tetragonal TiNb2Mn3 (space group P4/mmm, no. 123), -1% uniaxial strain along [100]; SevenNet-l3i5 (machine-learned potential); frequency of the lowest Γ-point optical mode (negative values denote imaginary frequencies) 80.36 cm-1
trigonal K3ScNb2O8 (space group P-3m1, no. 164), on the lattice of K3LuNb2O8; r2SCAN+D3(BJ)-ATM; frequency of the lowest Γ-point optical mode (negative values denote imaginary frequencies) 18.48 cm-1; average high-frequency dielectric constant 3.189; long-wavelength refractive index n_∞ averaged over polarisation directions 1.786; birefringence Δn (n_e − n_o) 0.009
monoclinic BiIn2SbTe6 (space group Cm, no. 8), +4.5% shear strain between [100] and [010]; r2SCAN+D3(BJ); frequency of the lowest Γ-point optical mode (negative values denote imaginary frequencies) 33.50 cm-1
C2BiO3 (space group C2/m), -0.8% biaxial strain in the (100) plane; rVV10; frequency of the lowest Γ-point optical mode (negative values denote imaginary frequencies) 44.34 cm-1
orthorhombic TaMoSi (space group Ima2, no. 46); PET-MAD-S 1.6 (machine-learned potential); frequency of the lowest Γ-point optical mode (negative values denote imaginary frequencies) 124.1 cm-1
trigonal BaOsAsO6 (space group P312, no. 149); GAM (remark: not the ground state); frequency of the lowest Γ-point optical mode (negative values denote imaginary frequencies) 87.00 cm-1
L12 Pd3Sn, +3% biaxial strain in the (110) plane; r2SCAN; frequency of the lowest Γ-point optical mode (negative values denote imaginary frequencies) 82.17 cm-1
BaSr3Ni4Si4 (space group I4mm), +1.5% biaxial strain in the (100) plane; PET-OMAD-S (machine-learned potential); frequency of the lowest Γ-point optical mode (negative values denote imaginary frequencies) 49.40 cm-1